Simulation summary

Pb4SeTe3 (No. 123)
functional: N12-SX
computed minimum direct band gap: 0.858 eV

RbS4TlY2 (No. 187)
functional: WC
computed minimum direct band gap: 2.747 eV

Cd3MgS2Se2 (No. 160), (0001)-plane biaxial strain: +1%
functional: r2SCAN meta-GGA
computed minimum direct band gap: 0.907 eV

Al2Cs2P2S (No. 12)
functional: LDA (VWN)
computed minimum direct band gap: 1.947 eV

MgS2Zn (No. 122), +3% axial strain along [110] at fixed cross-section
functional: MS1
computed minimum direct band gap: 3.268 eV

B3PSb2 (P3m1)
functional: OFR2
computed minimum direct band gap: 0.877 eV

GaO3Si (No. 162)
functional: DFT-LDA
computed minimum direct band gap: 3.794 eV

AgO3P (No. 12)
functional: HISS+SOC
computed minimum direct band gap: 2.669 eV
direction-averaged hole mass m_h (harmonic mean): 1.004 m0